* 4H-carborundum [P6_3mc, No. 186], complex of a missing C atom and O at the C position, C h site and C k site, spin polarization 0 μB at q=0, 1 μB at q=-1, metastable atomic arrangement at q=0: HSE06 hybrid DFT (-1/0) CTL above the VBM 2.97 eV, (-1/0) CTL below the CBM 0.17 eV
* amorphous gallium zinc oxide (Ga:Zn = 2:1 in atomic ratio) with interstitial oxygen, average over sites: HSE06 hybrid DFT (remark: a learned potential made the glass; not checked against measurements, and a related check on crystals missed) (-2/0) CTL above the VBM 1.45 eV
* zinc blende indium monophosphide [F-43m, No. 216], In antisite on the P site, net magnetization 1 μB (q = -1), 0 μB (q = -2): DD-r2SCAN (-2/-1) CTL above the VBM 1.32 eV, (-2/-1) CTL below the CBM 0.16 eV
* tetragonal GaAlSb2 [P-4m2, No. 115], Mn at the Al position, ordered phase of the alloy: DD-RSH-CAM (remark: spin-orbit coupling matters here, and is left out; may be too deep; less sure for a partly filled d or f shell; this method missed its lab check) (-1/0) CTL above the VBM 0.15 eV, (-1/0) CTL below the CBM 1.01 eV
* hafnon (hafnium(IV) silicate), Pb at the Hf position: HSE06 hybrid DFT (remark: spin-orbit coupling matters here, and is left out; a charge may not be stable; the host's gap may be too narrow) (-1/0) CTL above the VBM 3.65 eV, (-1/0) CTL below the CBM 3.60 eV, (-2/-1) CTL above the VBM 3.73 eV, (-2/-1) CTL below the CBM 3.52 eV
* wurtzite CdS [P63mc], Pb on Cd's site: HSE06 hybrid DFT (remark: spin-orbit coupling matters here, and is left out) (+1/+2) CTL above the VBM 0.49 eV, (+1/+2) CTL below the CBM 1.74 eV, (0/+1) CTL above the VBM 0.85 eV, (0/+1) CTL below the CBM 1.38 eV
* tetragonal InAlP2 [P-4m2, No. 115], Ir at the Al position: HSE06 hybrid DFT (remark: spin-orbit coupling matters here, and is left out; less sure for a partly filled d or f shell; a lower state may be missing) (0/+1) CTL above the VBM 0.60 eV, (0/+1) CTL below the CBM 1.66 eV, (-1/0) CTL above the VBM 1.26 eV, (-1/0) CTL below the CBM 1.01 eV
* monoclinic BiSbTe3 [P2/m, No. 10], W at the Bi position, ordered phase of the alloy: HSE06 hybrid DFT (remark: an unsure finite-size correction; spin-orbit coupling matters here, and is left out; less sure for a partly filled d or f shell; a charge may not be stable; this method missed its lab check) (+1/+2) CTL above the VBM 0.03 eV, (+1/+2) CTL below the CBM 0.60 eV, (0/+1) CTL above the VBM 0.04 eV, (0/+1) CTL below the CBM 0.59 eV
* wurtzite GaN [P63mc], Be on Ga's site next to a vacancy of Ga, in its lowest form at each charge: DD-r2SCAN (remark: the pair may not be bound; not checked against measurements) (-3/-2) CTL above the VBM 2.51 eV, pressure coefficient of the energy separation from the VBM up to the (-2/-3) level 6 meV/GPa, pressure coefficient of the energy separation from the (-2/-3) level up to the CBM 31 meV/GPa
* α-quartz SiO2 [P3221], Sn on Si's site next to interstitial H, net spin 1 μB at charge 0 and 0 μB at charge -1: HSE06 hybrid DFT (remark: it has rearranged away from the named sites) (-1/0) CTL above the VBM 4.42 eV, (-1/0) CTL below the CBM 3.40 eV
* zinc blende gallium monoarsenide [F-43m, No. 216], complex of Cu at the Ga position and an As antisite on the Ga site, charge-state-specific ground-state geometry: r2SCAN meta-GGA (-1/0) CTL above the VBM 0.74 eV, pressure coefficient of the energy separation from the VBM up to the (0/-1) level 22 meV/GPa, pressure coefficient of the energy separation from the (0/-1) level up to the CBM 89 meV/GPa
* cubic strontium titanium oxide [Pm-3m, No. 221], Ce at the Ti position: HSE06 hybrid DFT (remark: less sure for a partly filled d or f shell; the carriers may be the host's own; a charge may not be stable; the host's gap is unsure; not checked against measurements) (0/+2) CTL above the VBM 0.62 eV, (0/+2) CTL below the CBM 2.71 eV
* hexagonal La2O3 [P-3m1], Ir on La's site: HSE06 hybrid DFT (remark: spin-orbit coupling matters here, and is left out; less sure for a partly filled d or f shell; r2SCAN misplaces the host's 4f levels; the host's gap may be too narrow) (+2/+3) CTL above the VBM 1.51 eV, (+2/+3) CTL below the CBM 3.72 eV, (-1/0) CTL above the VBM 2.70 eV, (-1/0) CTL below the CBM 2.54 eV, (-2/-1) CTL above the VBM 3.15 eV, (-2/-1) CTL below the CBM 2.09 eV
* wurtzite aluminium nitride, Al antisite on the N site, spin magnetic moments of 1 and 0 μB in charge states +3 and +2, respectively, metastable in charge state +2: r2SCAN meta-GGA (remark: one charge is never the lowest (negative U); this method missed its lab check) (+2/+3) CTL above the VBM 1.98 eV, (+2/+3) CTL below the CBM 2.92 eV
* monoclinic zirconium oxide [P2_1/c, No. 14], Sn at the Zr position, net magnetization 1 μB (q = -1), 0 μB (q = -2): r2SCAN meta-GGA (remark: one charge is never the lowest (negative U); this method missed its lab check) (-2/-1) CTL above the VBM 3.49 eV, (-2/-1) CTL below the CBM 0.66 eV
* Al2SbAs [P-4m2], interstitial Si, an ordered alloy: HSE06 hybrid DFT (remark: a lower state may be missing; spin-orbit coupling matters here, and is left out; this method missed its lab check) (0/+2) CTL above the VBM 0.90 eV, (0/+2) CTL below the CBM 0.44 eV